Computed values

At the r2SCAN on r2SCAN+rVV10 geometries level, a C atom (in C4H9S; bonded to 2 H and 2 C; 2.7 Å above the adsorbate-free surface's top heavy atom) of reacted BuSH (split into C4H9S (on Zr) and H (on O)) on clean monoclinic ZrO<sub>2</sub>(-111) surface (at a coverage of 0.75/nm²) (remark: other products may be lower) shows a net Bader charge of the carbon atom in the ground state of 0.08 e, a Bader charge on C in the core-hole state, including the charge of the hole of -1.07 e and a core-hole-induced increase in the adsorbate's Bader electron count (overestimates CT) of 0.13.
According to r2SCAN on r2SCAN+rVV10 geometries, a C atom (in C4H10AlO3; bonded to 3 H and C) of the adsorbed product of the step O-AlEt2* + O3 → O-AlEt(CH2CH2-OOOH)* (earlier: AlEt3 monomer binds at O-H and loses Et as C2H6) on α-cristobalite SiO2(101) with 4.9 single silanols per nm² (coverage 0.61 per nm²) (remark: the product may have lower forms) has a net Bader charge of the carbon atom in the ground state of 0.02 e, a Bader charge on C in the core-hole state, including the charge of the hole of -1.09 e and a core-hole-induced increase in the adsorbate's Bader electron count (overestimates CT) of 0.07.
According to r2SCAN, a titanium-on-silicon substitution next to a carbon-on-silicon antisite defect in 4H-SiC (4H polytype, charge 0, on the Si site with 4 C at 1.88 to 1.89 Å, atom: C with 4 C at 1.63 to 1.69 Å, part of the defect) has a net Bader charge on C in the ground state of 0.10 e.
According to r2SCAN on r2SCAN+rVV10 geometries, a C atom (bonded to 2 H and 2 F) of intact adsorbed CH2F2 on amorphous HfO<sub>2</sub> with 6.7 OH groups/nm² (at a coverage of 0.84/nm²) (remark: one small patch, and a learned potential made the glass; less sure, as electrons probably drifted into a level that the hole pulls down) has a Bader charge on C in the core-hole state, including the charge of the hole of 0.18 e and a core-hole-induced increase in the adsorbate's Bader electron count (overestimates CT) of 0.14.